{"formula": "YLaP2", "sg": "R-3m", "xc": "DFT-LDA", "remark": "doubtful: it includes the strain energy of another functional's geometry", "formation energy [eV per atom]": -1.6}
{"formula": "AlBa2", "sg": "C2/m", "xc": "r2SCAN meta-GGA", "formation energy [eV per atom]": -0.1}
{"formula": "InKTe2", "sg": "I4/mcm", "xc": "r2SCAN meta-GGA", "formation energy [eV per atom]": -0.9}
{"formula": "MgLiH3", "sg": "R-3", "xc": "PET-OMat-S+D3(BJ) (machine-learned potential)", "formation energy [eV per atom]": -0.3}
{"formula": "Y2Cr2CoAl", "sg": "C2/m", "xc": "r2SCAN meta-GGA", "remark": "doubtful: it includes the strain energy of another functional's geometry", "formation energy [eV per atom]": 0.2}
{"formula": "V4Mo3", "sg": "R-3m", "xc": "r²SCAN+SOC", "formation energy [eV per atom]": -0.1}
{"formula": "Pt2Mo2NbSi6", "sg": "Cm", "xc": "r2SCAN meta-GGA", "formation energy [eV per atom]": -0.3}
{"formula": "PtHfS3Se", "sg": "Pm", "case": "two-dimensional crystal, 1 layer", "xc": "rVV10", "formation energy [eV per atom]": -0.9}